Mg4SSeTe2 (Imm2) by PET-OMAD-S (machine-learned potential) => formation energy -1.0 eV per atom
ordered In0.5Ga0.5Se (I4cm) by PET-MAD-S 1.6 (machine-learned potential) (remark: doubtful: it includes the strain energy of another functional's geometry) => formation energy -0.6 eV per atom
AgWP2Se6 (C2) by DFT-PBEsol (remark: doubtful: it includes the strain energy of another functional's geometry) => formation energy 0.0 eV per atom
L12 PtNi3 (Pm-3m) by DFT-PBEsol => formation energy -0.1 eV per atom
NbSnS3Se (P3m1) by DFT (LDA) (remark: doubtful: it includes the strain energy of another functional's geometry) => formation energy -0.6 eV per atom
β-copper(II) selenide by PBE+D3(BJ) => formation energy -0.1 eV per atom [experiment: formation enthalpy -36.8 kJ/mol (β, 298 K)]
InAlO3 (R-3c) by DFT (r2SCAN) (remark: doubtful: it includes the strain energy of another functional's geometry) => formation energy -2.5 eV per atom
Li4Sc3Mn3O12 (F222) by PBE+U => formation energy -2.7 eV per atom
α-SnO (P4/nmm) by DFT (LDA) (remark: doubtful: it includes the strain energy of another functional's geometry) => formation energy -1.5 eV per atom [experiment: formation enthalpy -280.3 kJ/mol, or -1.453 eV/atom (298 K)]
MgRuAs2 (R3m) by DFT (LDA) => formation energy 0.2 eV per atom
LaRu3SiSb (P-6m2) by DFT-PBE (remark: doubtful: it includes the strain energy of another functional's geometry) => formation energy -0.3 eV per atom
γ-GaSe (R3m) by DFT (LDA) => formation energy -0.6 eV per atom [experiment: GaSe (phase not stated): formation enthalpy -158.99 kJ/mol (298 K)]
silicon carbide (P63/mmc) by optB86b-vdW => formation energy 0.5 eV per atom [experiment: SiC (phase not stated): formation enthalpy -15 kcal/mol (298 K)]
Ge3Sn (P-4m2) by DFT (r2SCAN) (remark: doubtful: it includes the strain energy of another functional's geometry) => formation energy 0.0 eV per atom
ZnAlC (F-43m) by r²SCAN+SOC => formation energy 0.8 eV per atom
GaAlNSb (R3m) by PBE+D3(BJ) => formation energy -0.1 eV per atom
ordered Ge0.5Si0.5O2 (C2) by DFT-PBEsol => formation energy -2.2 eV per atom
WReO6 (P4/mmm) by DFT-PBEsol => formation energy -2.0 eV per atom
Rb2TeCl3Br3 (R3m) by PET-OMAD-S+D3(BJ) (machine-learned potential) => formation energy -1.4 eV per atom
LiTi3S6 (P-3m1) by PBE+D3(BJ) => formation energy -1.5 eV per atom
SrFeOS (Pmmm) by DFT-PBE => formation energy -1.3 eV per atom
Ta2Mo4Co7 (R3m) by DFT-PBEsol => formation energy -0.2 eV per atom
Sn2GeSiO8 (P2/m) by r²SCAN+D3(BJ) => formation energy -2.1 eV per atom
Hf2WC3 (I4/mmm) by DFT-PBE => formation energy -0.6 eV per atom
La2ScFeO6 (Pm) by WC (remark: doubtful: it includes the strain energy of another functional's geometry) => formation energy -3.0 eV per atom
Li2Mg2CO (R3m) by PBE+D3 (remark: doubtful: it includes the strain energy of another functional's geometry) => formation energy -0.7 eV per atom
cesium manganese chloride (R3m) by DFT-PBEsol => formation energy -1.5 eV per atom [experiment: CsMnCl3 (CsMnCl3-I, rhombohedral, R-3m): formation enthalpy -228.8 kcal/mol, or -1.984 eV/atom (298 K, solution calorimetry)]
Li4TiVO6 (C2/c) by PBE+U => formation energy -2.7 eV per atom
Ag4Br3Cl (Pm-3m) by DFT-PBE => formation energy -0.4 eV per atom
RuCoPtAl3 (P4mm) by DFT-PBE => formation energy -0.8 eV per atom
Cd3Se2S (Imm2) by PET-OMAD-S (machine-learned potential) => formation energy -0.6 eV per atom
Hf2Si4C5 (R-3m) by DFT (r2SCAN) (remark: doubtful: it includes the strain energy of another functional's geometry) => formation energy -0.3 eV per atom